We ran DFT-r2SCAN on GaNi4Sc4Si3 [#10] and found that its density of states within about 0.4 eV of the Fermi level is 0.640 states/eV per atom and its energy of mixing from ScNiGa and ScNiSi in the Imma structure is 4.071 meV/atom.